SrTe(10-10) surface (P63/mmc), d_slab = 4.0 Å by LDA → valence band maximum below the vacuum level 4.75 eV
Ti2HfGeO8 (Cm), Bi-for-Ti substitution (BiTi) (5-fold site), 1 of 6 replaced by r2SCAN+rVV10 → ΔE_sub 7.76 eV
Zr3MgN4 (I4/mmm), As-for-N substitution (AsN) (next to 2 Mg and 4 Zr), 1 of 20 replaced by r2SCAN+SOC → near-Fermi-level density of states (DOS, window half-width ≈ 0.4 eV) 0.213 states/eV per atom
Sn2Pd3Ca2 (R3m), neutral Ca monovacancy (VCa) (13-fold site), 28 atoms per supercell by PBEsol (remark: doubtful: the cell, or its vacuum, may be too small for this result) → near-Fermi-level density of states (DOS, window half-width ≈ 0.4 eV) 0.548 states/eV per atom
AlDyO3(001) surface (Pnma), d_slab = 5.2 Å by PBEsol → magnetic moment 1.00 μ_B/atom
Pt3Hf2Se5Te5 (P1), neutral Li interstitial (Li_i), 30-atom cell, chemical potentials of the pure elements by r2SCAN+D3(BJ) → formation enthalpy -1.20 eV
Al6Cu2AgNi (Cm) by LDA (remark: doubtful: it includes the strain energy of another functional's geometry) → ΔEf -0.26 eV/atom
Al16Ru7Ti6 (Fm-3m), neutral Ti monovacancy (VTi), 29 atoms per supercell by HSE06 → near-Fermi-level density of states (DOS, window half-width ≈ 0.4 eV) 0.357 states/eV per atom
Zr4CN3(110) surface (P4/mmm), d_slab = 4.6 Å by rVV10 (remark: doubtful: it includes the strain energy of another functional's geometry) → surface energy γ 1.73 J m⁻²
ZnPt2Rh (I4/mmm) by r2SCAN → ΔEf -0.30 eV/atom
Sr4PoS3 (Pm-3m) by r2SCAN → ΔEf -2.18 eV/atom
InTa4C2As (P-6m2), neutral In monovacancy (VIn), 32 atoms per supercell by r2SCAN → near-Fermi-level density of states (DOS, window half-width ≈ 0.4 eV) 0.352 states/eV per atom
infinite-layer SrCuO2 (P4/mmm) by LDA → volume per atom 12.5 Å^3/atom
Ga5BN6 (P-62m) by r2SCAN+rVV10 → computed energy band gap 2.20 eV
IrAsTe (P213) by HLE16 → computed energy band gap 0.65 eV
ordered In0.75Ga0.25N (P-4m2) by GAM → computed energy gap between occupied and unoccupied states 0.107 eV